First-principles data

Co$_{5}$In$_{2}$Ni [R3m], +1% equibiaxial strain in (10$\bar{1}$0) | HISS | computed bandgap energy 0.00 eV
HZnOF [Pmn2$_{1}$] | HSE06 | computed bandgap energy 4.74 eV [observed: HZnOF (Pna21): optical gap = 3.25 eV (298 K, indirect transition assumed in Tauc analysis, UV-Vis Tauc plot)]